DFT results

formula  space group  case  observed  functional  remark  result
B8 aluminium arsenide  -  -  -  DFT (LDA)  -  DOS within ~0.4 eV of EF 0.236 states/eV per atom
B2 PdMn  Pm-3m, #221  -  PdMn (P4/mmm): ordered moment 4.4 μB (for Mn, neutron diffraction)  DFT-HSE06  not the ground state  DOS within ~0.4 eV of EF 0.371 states/eV per atom; spin polarization ratio near the Fermi energy -27.75 %; largest on-site spin moment 4.496 μ_B
NbNi2Al  P4/mmm  Au substituting for Ni, 5% Au  -  SG4  -  DOS within ~0.4 eV of EF 0.698 states/eV per atom
monoclinic Bi2La4AsTe  P2/m, #10  -  -  EV93  -  DOS within ~0.4 eV of EF 0.380 states/eV per atom
orthorhombic Ga4Au3PdY2  C222, #21  Pb_Ga (site 2 of 3), 1 of 12 replaced  -  SCAN+rVV10  -  DOS within ~0.4 eV of EF 0.437 states/eV per atom
hexagonal PtLaAs  P63/mmc, #194  Ag_Pt, 1 of 8 replaced  -  MS-PBEl  -  DOS within ~0.4 eV of EF 0.445 states/eV per atom
Y3BiTe2  C2/m  -  -  WC  -  DOS within ~0.4 eV of EF 0.508 states/eV per atom
cubic Al4TiHf  F-43m, #216  -  -  OFR2  -  DOS within ~0.4 eV of EF 0.408 states/eV per atom
cubic InNiRhMg  F-43m, #216  neutral H_i, 32-atom simulation cell  -  DFT-HSE06  doubtful  DOS within ~0.4 eV of EF 0.332 states/eV per atom
tetragonal MgCa2Ba  P4/mmm, #123  Zn_Mg, 1 of 8 replaced  -  WC  -  DOS within ~0.4 eV of EF 1.150 states/eV per atom
monoclinic MoW5V6  C2/m, #12  -  -  DFT-HSE06  -  DOS within ~0.4 eV of EF 0.745 states/eV per atom
tetragonal In2Pt9W  P4/mmm, #123  Pd_Pt (site 3 of 4), 1 of 18 replaced  -  r2SCAN+rVV10  -  DOS within ~0.4 eV of EF 0.481 states/eV per atom
trigonal Pt3ZrS2Se6  P3m1, #156  -  -  HSE06+D3(BJ)  -  DOS within ~0.4 eV of EF 0.072 states/eV per atom
rhombohedral MnSc3Mg2S8  R-3m, #166  -  -  DFT-r2SCAN  -  DOS within ~0.4 eV of EF 0.146 states/eV per atom; spin polarization ratio near the Fermi energy 99.72 %; largest on-site spin moment 3.958 μ_B
orthorhombic MoNbS2Se2  Imm2, #44  -  -  optB88-vdW  -  DOS within ~0.4 eV of EF 0.386 states/eV per atom
monoclinic SnZn5La2  P21/m, #11  -  -  r2SCAN+rVV10  -  DOS within ~0.4 eV of EF 0.435 states/eV per atom